DFT results

- tetragonal rubidium tantalum nitride (RbTaN₂) (P4/nmm): r2SCAN+rVV10 net spin moment 0.0 μB/atom
- orthorhombic CuAsSe (Pbcn): r2SCAN+rVV10 compression modulus 72 GPa
- tetragonal Sr₄As₂Te(100) (I4̄2d): r2SCAN+rVV10 surface formation energy 0.7 J m-2
- trigonal thorium titanium oxide (ThTi₂O₆) (P3̄1m): r²SCAN compression modulus 188 GPa
- monoclinic lithium copper oxide (LiCuO₂) (C2/m): r2SCAN+U+rVV10 mean atomic volume 9 Å3/atom
- triclinic Mn₁₂Ge₁₁SiO₃₆ (P1): HSE06 formation energy -1.9 eV per atom
- cubic Y₃As₅O₁₂(211) (I4̄3m): r²SCAN surface formation energy 0.8 J m-2
- tetragonal SrMo₂Si₂C (P4/mmm): r²SCAN compression modulus 150 GPa
- orthorhombic MgZnAlO₂(BO₃) (Pbam): r²SCAN rigidity modulus 89 GPa, Young's modulus E 230 GPa
- CaFe2O4-type BaLa₂O₄: HSE06 calculated bandgap energy 4.5 eV
- triclinic Ag₂₄OS₇Br₈(001) (P1̄): r²SCAN (remark: perhaps lowered by a distortion) surface formation energy 0.1 J m-2
- orthorhombic copper chromium oxide (CuCrO₄) (Pnma): r2SCAN+U+rVV10 rigidity modulus 36 GPa, Young's modulus E 90 GPa
- orthorhombic thallium magnesium sulfide (Tl₂MgS₂) (Ibam): r2SCAN+rVV10 mean atomic volume 27 Å3/atom
- monoclinic intermetallic SrCa₂Ni₃Ir₃ (C2): r²SCAN mean atomic volume 17 Å3/atom
- CsV6Sb6 (C2/m): r2SCAN+rVV10 ρ 6.41 g/cm³, energy of cohesion 3.96 eV per atom, density of states at the Fermi energy 0.348 per eV per atom
- tetragonal intermetallic NiCuZn₂ (I4/mmm): r²SCAN net spin moment 0.0 μB/atom